Computed values

formula & symmetry & functional & result \\
\hline
Co2Mn3O8 & Pmn21 & HSE06 & highest Mn on-site moment magnitude within atom-centered spheres 2.60 Bohr magnetons; highest Co on-site moment magnitude within atom-centered spheres 2.59 Bohr magnetons \\
Cu3Mn3O8 & R-3m & r2SCAN+U & μ$_{0M}$ 0.65 T; spin polarisation at the Fermi level 100 % \\
TlCeAgS$_3$ & Cmcm & r2SCAN + SOC & hole-band spin splitting 0.00 meV; spin-splitting coefficient α$_{VB}$ 0.00 eV Å; spin-orbit-induced spin splitting in the conduction band 0.00 meV; spin-splitting coefficient α$_{CB}$ 0.00 eV Å \\
Ca$_2$Zr$_3$O$_8$ & C2/m & r2SCAN shifted to the HSE06 gap & refractive index (589 nm, nearly ⊥ bc plane) 1.87; refractive index at 5° from [001] at a wavelength of 589 nm 1.97; n (E ∥ b, λ = 589 nm) 1.98 \\
NaLiCl$_2$ & P4/mmm & r2SCAN + SOC & spin-orbit split-off energy 0.13 eV; hole-band spin splitting 0.00 meV; spin-splitting coefficient α$_{VB}$ 0.00 eV Å; spin-orbit-induced spin splitting in the conduction band 0.00 meV; spin-splitting coefficient α$_{CB}$ 0.00 eV Å \\
Li$_3$AgNp$_2$S$_6$ & C2/m & r²SCAN & V$_{zz}$(Ag) 2.95 ×10²¹ V/m²; EFG asymmetry (Ag) 0.16 \\
Y$_2$PtSi$_3$ & Imm2 & r²SCAN & ΔE$_f$ -1.03 eV per atom \\
Li$_3$U$_2$PuS$_6$ & C2/m & r²SCAN & Fermi-level density of states g(E$_F$) in the presence of SOC 0.18 per eV per atom \\
CuN4S4Cl2 & Pnma & r2SCAN+rVV10 & hole effective mass along a 16 m0; m$_h$* along b 27 m0 \\
CmMnPO & P4/nmm & r²SCAN & V$_{zz}$(O) 0.62 ×10²¹ V/m²; EFG asymmetry (O) 0.13; magnitude of e²qQ/h at the O site 0.385 MHz; maximum oxygen nuclear quadrupole resonance (NQR) frequency 0.115 MHz \\
CaMg(SO4)2 & P-3m1 & r²SCAN & stiffness matrix element C$_{11}$ 171 GPa; stiffness matrix element C$_{12}$ 77.6 GPa; stiffness matrix element C$_{13}$ 41.6 GPa; stiffness matrix element C$_{33}$ 108 GPa; stiffness matrix element C$_{44}$ 41.7 GPa; stiffness matrix element C$_{14}$ 18.8 GPa \\
YRhSn & P$\bar{6}$2m & r²SCAN & mean interband ε″ (800–2500 nm) 20 \\